{"compound": "NaCuTe", "space_group": "P4/nmm", "method": "r²SCANh", "theoretical band gap [eV]": 1.82}
{"compound": "ordered inverse spinel Mg2TiO4", "method": "DFT-HSE06", "theoretical band gap [eV]": 5.31}
{"compound": "NiRhAl2", "space_group": "P4/mmm", "method": "DFT-r2SCAN", "theoretical band gap [eV]": 0.00}
{"compound": "K2SrNb5SbCl18", "space_group": "P1", "system": "start: r²SCAN", "method": "GW (G₀W₀@r²SCAN)", "theoretical band gap [eV]": 2.23}
{"compound": "Nb3As5O15", "space_group": "Pnc2", "method": "DFT-HSE06", "theoretical band gap [eV]": 2.72}
{"compound": "La2SnTe", "space_group": "I4_1/amd", "method": "DFT-HSE06", "theoretical band gap [eV]": 0.00}
{"compound": "Li2ZnSiS4", "space_group": "Pmn2_1", "method": "DFT-HSE06", "theoretical band gap [eV]": 4.09, "experimental value": "Li2ZnSiS4 (orthorhombic): band gap 3.9 eV"}
{"compound": "Cs2Te3", "space_group": "Cmc21", "method": "DFT-HSE06", "theoretical band gap [eV]": 1.26}
{"compound": "SrYF5", "space_group": "C2/c", "method": "DFT-HSE06", "theoretical band gap [eV]": 9.54}
{"compound": "Na2CdSnS4", "space_group": "Pmn2_1", "method": "DFT-HSE06", "theoretical band gap [eV]": 2.77}
{"compound": "Y2Sc2Ga2O", "space_group": "I4/mmm", "method": "TASK", "theoretical band gap [eV]": 0.00}
{"compound": "FeTaO4", "space_group": "I4_1md", "method": "DFT-r2SCAN", "theoretical band gap [eV]": 1.65}
{"compound": "Rb4SnCl6", "space_group": "R-3c", "method": "DFT-HSE06", "theoretical band gap [eV]": 4.53}
{"compound": "Ti4CoN2", "space_group": "Cmcm", "method": "r²SCAN+rVV10", "theoretical band gap [eV]": 0.00}
{"compound": "Cu5SiO4", "space_group": "P2_1/c", "method": "DFT-HSE06", "theoretical band gap [eV]": 1.79}
{"compound": "TiO(SO4)", "space_group": "Pnma", "method": "DFT-HSE06", "theoretical band gap [eV]": 3.72}
{"compound": "BaAg2Ge2", "space_group": "I4/mmm", "method": "r²SCAN+rVV10", "theoretical band gap [eV]": 0.00}
{"compound": "Ac3VN5", "space_group": "I4/mcm", "method": "DFT-r2SCAN", "theoretical band gap [eV]": 0.00}
{"compound": "Li4As2O7", "space_group": "P-1", "method": "DFT-HSE06", "theoretical band gap [eV]": 6.05}
{"compound": "Sc15In16HfS48", "space_group": "P1", "method": "HSE06+D3", "theoretical band gap [eV]": 0.00}
{"compound": "MgZrO3", "space_group": "P2_1/c", "method": "DFT-r2SCAN", "theoretical band gap [eV]": 4.73}
{"compound": "C14 Nb2Ni3Si", "method": "DFT-r2SCAN", "theoretical band gap [eV]": 0.00}
{"compound": "NaBa3In", "space_group": "Cmcm", "method": "r²SCAN+rVV10", "theoretical band gap [eV]": 0.00}
{"compound": "TbBi2O4Br", "space_group": "P4/mmm", "method": "DFT-HSE06", "remark": "4f levels left out", "theoretical band gap [eV]": 2.24}